DFT-PBEsol run on Nb2H (space group C2/m) finished: Poisson's ratio (Voigt–Reuss–Hill average) = 0.381, polycrystalline P-wave velocity = 5.638 km s⁻¹, polycrystalline transverse sound velocity = 2.472 km s⁻¹, θ_D from elastic constants = 358.1 K
DFT-HSE06 run on HfAuGa (space group F-43m) finished: Poisson's ratio (Voigt–Reuss–Hill average) = 0.302, polycrystalline P-wave velocity = 4.220 km s⁻¹, polycrystalline transverse sound velocity = 2.249 km s⁻¹, θ_D from elastic constants = 275.6 K
DFT-r2SCAN run on zinc-blende MgSe (space group F-43m) finished: Poisson's ratio (Voigt–Reuss–Hill average) = 0.341, polycrystalline P-wave velocity = 4.765 km s⁻¹, polycrystalline transverse sound velocity = 2.341 km s⁻¹, θ_D from elastic constants = 263.6 K
DFT-HSE06 run on Tl2PdBr6 (space group Fm-3m) finished: Poisson's ratio (Voigt–Reuss–Hill average) = 0.305, polycrystalline P-wave velocity = 1.948 km s⁻¹, polycrystalline transverse sound velocity = 1.031 km s⁻¹, θ_D from elastic constants = 108.5 K
DFT (LDA) run on rock-salt YSb (space group Fm-3m) finished: Poisson's ratio (Voigt–Reuss–Hill average) = 0.265, polycrystalline P-wave velocity = 4.398 km s⁻¹, polycrystalline transverse sound velocity = 2.487 km s⁻¹, θ_D from elastic constants = 271.4 K
DFT-PBEsol run on TiTaAgAl (space group Pmmm) (remark: doubtful: it relaxed to a cell whose proportions differ from the given one's by over 8%) finished: Poisson's ratio (Voigt–Reuss–Hill average) = 0.369, polycrystalline P-wave velocity = 4.677 km s⁻¹, polycrystalline transverse sound velocity = 2.128 km s⁻¹, θ_D from elastic constants = 282.1 K
DFT-PBEsol run on ZnW2Se4 (space group Fd-3m) finished: Poisson's ratio (Voigt–Reuss–Hill average) = 0.425, polycrystalline P-wave velocity = 3.796 km s⁻¹, polycrystalline transverse sound velocity = 1.368 km s⁻¹, θ_D from elastic constants = 169.3 K
rev-vdW-DF2 run on AlCuScLi (space group F-43m) finished: Poisson's ratio (Voigt–Reuss–Hill average) = 0.192, polycrystalline P-wave velocity = 6.449 km s⁻¹, polycrystalline transverse sound velocity = 3.983 km s⁻¹, θ_D from elastic constants = 528.5 K
DFT-HSE06 run on Ta3As (space group Pm-3n) finished: Poisson's ratio (Voigt–Reuss–Hill average) = 0.291, polycrystalline P-wave velocity = 4.694 km s⁻¹, polycrystalline transverse sound velocity = 2.547 km s⁻¹, θ_D from elastic constants = 330.3 K
DFT-PBEsol run on Ba2NiAuAs2 (space group P-6m2) finished: Poisson's ratio (Voigt–Reuss–Hill average) = 0.300, polycrystalline P-wave velocity = 3.704 km s⁻¹, polycrystalline transverse sound velocity = 1.981 km s⁻¹, θ_D from elastic constants = 225.2 K
DFT (LDA) run on W5Nb3 (space group Im-3m) finished: Poisson's ratio (Voigt–Reuss–Hill average) = 0.315, polycrystalline P-wave velocity = 5.281 km s⁻¹, polycrystalline transverse sound velocity = 2.743 km s⁻¹, θ_D from elastic constants = 363.5 K
DFT-HSE06 run on AlZnTi6 (space group Pm-3) finished: Poisson's ratio (Voigt–Reuss–Hill average) = 0.245, polycrystalline P-wave velocity = 6.616 km s⁻¹, polycrystalline transverse sound velocity = 3.843 km s⁻¹, θ_D from elastic constants = 500.2 K
DFT-HSE06 run on TaHfK2O6 (space group Fm-3m) finished: Poisson's ratio (Voigt–Reuss–Hill average) = 0.255, polycrystalline P-wave velocity = 6.905 km s⁻¹, polycrystalline transverse sound velocity = 3.963 km s⁻¹, θ_D from elastic constants = 550.5 K
DFT-PBEsol run on ZnCaBr2 (space group R-3m) (remark: doubtful: two programs disagree under PBEsol) finished: Poisson's ratio (Voigt–Reuss–Hill average) = 0.262
DFT-PBEsol run on fluorite CdF2 (space group Fm-3m) finished: Poisson's ratio (Voigt–Reuss–Hill average) = 0.368, polycrystalline P-wave velocity = 4.857 km s⁻¹, polycrystalline transverse sound velocity = 2.218 km s⁻¹, θ_D from elastic constants = 315.9 K [measured: Poisson's ratio = 0.358 (fluorite, 295 K, Hill average of single-crystal constants, ultrasonic pulse), longitudinal speed of sound = 4.838 km/s (fluorite, 295 K, Hill average of single-crystal constants, ultrasonic pulse), transverse speed of sound = 2.26 km/s (fluorite, 295 K, Hill average of single-crystal constants, ultrasonic pulse), Debye temperature = 317 K (CaF2 type, 298 K, diffraction, X-ray Debye-Waller factors)]
DFT-PBEsol run on Mg2RuH6 (space group Fm-3m) finished: Poisson's ratio (Voigt–Reuss–Hill average) = 0.218, polycrystalline P-wave velocity = 6.561 km s⁻¹, polycrystalline transverse sound velocity = 3.939 km s⁻¹, θ_D from elastic constants = 652.1 K